Compound  Case  Functional  Remark  S-H bond length, charge state 0 [Å]  ν̃_harm(S-H), charge state 0 [cm-1]  Anharmonic ν̃(S–H) stretch, charge state 0 [cm-1]  Harmonic S-D bond-stretching wavenumber, charge state q = 0 [cm-1]  Anharmonically corrected S-D stretch wavenumber for charge state 0 [cm-1]
a Si dangling bond (backed by three C) with added SH near the interface of SiO2 on the polar faces of 4H-SiC  0.8 Å into the 4H-SiC from interface 1, the Si face, (0001), of 4H-SiC against SiO2  DFT-r2SCAN  one site in one model; the passivant also bonds to other atoms; this method missed its lab check  1.345  2653  2556  1905  1855